First-principles data

LaMo6Se8 in R-3, No. 148, P substitutional on Se (PSe) (4-fold site), 1 of 16 replaced by BEEF-vdW -> substitution energy E_sub 0.84 eV
Rh3Zn in P6_3/mmc, No. 194, neutral C interstitial (C_{i}), 24-atom supercell, Rh-rich conditions by r2SCAN meta-GGA (remark: doubtful) -> defect formation enthalpy ΔHf 0.24 eV
NaAg2AlF6 in R-3, neutral Li interstitial, 30-atom cell, from the pure elements by r²SCAN+D3(BJ) -> defect formation enthalpy ΔHf -0.42 eV
Y6Ge2SbSe3 in P-1, No. 2, neutral Sb antisite on the Se site (SbSe) (site 1 of 2), 36-atom simulation cell, with respect to the elemental phases by r2SCAN meta-GGA -> defect formation enthalpy ΔHf 1.75 eV
Ca2RhAl in R3m, No. 160, (11-20) facet, 8.4 Å thick layer by r2SCAN meta-GGA -> average nearest-neighbor distance ⟨dNN⟩ 2.654 Å, vertical distance between the film's topmost and bottommost nuclei 6.541 Å, minimum interatomic distance 2.340 Å
Nb2IrSi2 in P4/mbm, (100) surface, 6.1 Å film by rMGGAC -> mean density of states in a window of roughly ±0.2 eV centred on EF 0.573 states/eV per atom
Ta2W3Mo4 in P-3m1, No. 164, Fe substitutional on Mo (FeMo) (next to 1 Mo, 3 Ta and 4 W), 1 of 16 replaced by r2SCAN meta-GGA -> mean density of states in a window of roughly ±0.4 eV centred on EF 0.439 states/eV per atom, spin polarisation of the electronic states near the Fermi level 8.56 %, largest on-site spin moment 2.519 μ_B
Y3Sc2InN6 in Pmm2 by r2SCAN meta-GGA -> directionally averaged hole effective mass (harmonic mean) 0.434 m_e, Hill shear modulus 123.8 GPa, Hill Young's modulus EH 302.8 GPa, mixing energy relative to YScN2 and YInN2 in the Pmmm structure 10.00 meV atom⁻¹, Voigt-Reuss-Hill Poisson ratio ν_VRH 0.223, longitudinal sound speed in the polycrystalline material 7.752 km/s
Al2MoO6 in P4_2/mnm, No. 136, (100) facet, 6.7 Å thick layer by HSE06 hybrid DFT -> calculated electronic band gap 2.01 eV
Sc3Pd2NiSn3 in P-62m, No. 189, neutral Sc self-interstitial (Sc_{i}), 27-atom simulation cell, with respect to the elemental phases by r2SCAN meta-GGA -> defect formation enthalpy ΔHf 3.53 eV
WMo3P6Sb2 in Cm, No. 8 by PET-OMAD-S (machine-learned potential) -> bulk modulus B 166 GPa
PdAgSn4 in P4/mmm, No. 123, (101) facet, 11.4 Å thick layer by HISS (remark: doubtful: it includes the strain energy of another functional's geometry) -> surface energy γ 0.54 J m-2
MgPd2As, (001) slab, thickness ≈ 8 Å, indices referred to the ordered cell, Cd substituted for the outermost Mg by HSE12s -> calculated electronic band gap 0.00 eV
Sr2Cu in Pnma, No. 62, (010) facet, 6.4 Å thick layer by DFT (PBEsol) -> work function Φ 2.75 eV
Pd5CuSe8 in I-4m2, No. 119, neutral missing Se atom (VSe) (next to 1 Cu and 3 Pd), 28-atom host supercell by BEEF-vdW -> mean density of states in a window of roughly ±0.4 eV centred on EF 0.509 states/eV per atom
FrPbF3 in Pm-3m by DSH -> calculated widest band gap in the vicinity of the Fermi level 5.516 eV, calculated gap between the highest occupied and lowest unoccupied levels 5.516 eV
HfTa4Nb5 in P4/mmm, (101) surface, 12.9 Å film by r²SCAN+SOC (remark: doubtful: it includes the strain energy of another functional's geometry) -> surface energy γ 2.41 J m-2
YAgAl4Ge2 in R-3m, No. 166, (10-10) facet, 4.9 Å thick layer by HSE06 hybrid DFT -> work function Φ 4.66 eV
PtCoO2 delafossite, Al substitutional on Pt (AlPt), 1 of 7 replaced by r²SCAN+SOC -> substitution energy E_sub -2.83 eV
Fe2Al3 in I4/mmm, No. 139, neutral Al antisite on the Fe site (AlFe), 25-atom supercell, Fe-rich conditions by r2SCAN meta-GGA -> defect formation enthalpy ΔHf 0.69 eV
Ba2NiPd3P8 in P-4m2, No. 115 by DFT (PBEsol) -> bulk modulus B 105 GPa
Cd2CuP2O8 in P-1, No. 2, (001) facet, 6.5 Å thick layer by rVV10+U+SOC -> largest on-site spin moment 0.709 μ_B, largest absolute orbital contribution to an atom's magnetic moment 0.102 μ_B
La2CuSi2 in C2/m, No. 12 by DFT (PBEsol) -> mean density of states in a window of roughly ±0.2 eV centred on EF 0.628 states/eV per atom, Hill shear modulus 48.01 GPa, Hill Young's modulus EH 118.7 GPa, Voigt-Reuss-Hill Poisson ratio ν_VRH 0.236, longitudinal sound speed in the polycrystalline material 4.796 km/s, polycrystalline transverse sound velocity 2.819 km/s
GeS in Amm2, Sn substituting for Ge (4-fold site), 1 in 12 by HSE06 hybrid DFT (remark: doubtful: it includes the strain energy of another functional's geometry) -> substitution energy E_sub -0.40 eV
SrSiAs2 in I-42d, No. 122 by r2SCAN meta-GGA -> me* 0.39 m_e
VCl2I in Amm2, No. 38 by r²SCAN+rVV10 -> spin polarisation of the electronic states near the Fermi level 98.18 %, largest on-site spin moment 1.875 μ_B
Nb3MoCN2 in Immm, No. 71 by HSE06 hybrid DFT -> calculated electronic band gap 0.00 eV
PdNi2 in P-3m1, No. 164, (10-11) facet, 8.8 Å thick layer by r2SCAN meta-GGA -> work function Φ 4.62 eV
SrPd4Ag in F-43m by rSCAN -> mean density of states in a window of roughly ±0.4 eV centred on EF 0.595 states/eV per atom
Ru2Co3Ni9Zn2 in Fmm2 by DFT (PBEsol) -> volume per atom 11.0 Å3/atom
Mn23C6 in Fm-3m, No. 225, Ti substitutional on Mn (TiMn) (12-fold site), 1 of 23 replaced by DFT (PBEsol) (remark: doubtful) -> substitution energy E_sub -0.18 eV
K2SrNiN6O12 in Fm-3, No. 202, neutral missing N atom (VN), 44-atom simulation cell, with respect to the elemental phases by DFT (PBEsol) -> defect formation enthalpy ΔHf 1.45 eV